{"compound": "amorphous In-Ga-Zn oxide (In:Ga:Zn = 4:2:3)", "system": "16 Ga atoms, defect-free, quenched sample 3", "method": "r2SCAN", "remark": "not checked against measurements; a learned potential made the glass", "mean initial-state Ga 1s binding-energy shift (of the 12 bonded to 4 O, relative to the mean of all) [eV]": -0.01, "mean initial-state Ga 1s binding-energy shift (of the 4 bonded to 5 O, relative to the mean of all) [eV]": 0.03}
{"compound": "amorphous InGaZnO4 of low density (5.53 g/cm³)", "system": "24 Ga atoms, defect-free, quenched sample 5", "method": "r2SCAN", "remark": "not checked against measurements; a learned potential made the glass", "mean initial-state Ga 1s binding-energy shift (of the 21 bonded to 4 O, relative to the mean of all) [eV]": 0.00, "mean initial-state Ga 1s binding-energy shift (of the 3 bonded to 5 O, relative to the mean of all) [eV]": -0.01}
{"compound": "amorphous In-Ga-Zn oxide (In:Ga:Zn = 2:1:2)", "system": "14 Ga atoms, defect-free, quenched sample 4", "method": "r2SCAN", "remark": "not checked against measurements; a learned potential made the glass", "mean initial-state Ga 1s binding-energy shift (of the 10 bonded to 4 O, relative to the mean of all) [eV]": 0.02, "mean initial-state Ga 1s binding-energy shift (of the 3 bonded to 5 O, relative to the mean of all) [eV]": -0.05}
{"compound": "amorphous multicomponent oxide with In, Ga and Zn cations in a mole ratio of 2:2:1", "system": "28 Ga atoms, defect-free, melt-quenched sample 1", "method": "r2SCAN", "remark": "not checked against measurements; a learned potential made the glass", "mean initial-state Ga 1s binding-energy shift (of the 21 bonded to 4 O, relative to the mean of all) [eV]": 0.00, "mean initial-state Ga 1s binding-energy shift (of the 7 bonded to 5 O, relative to the mean of all) [eV]": -0.01}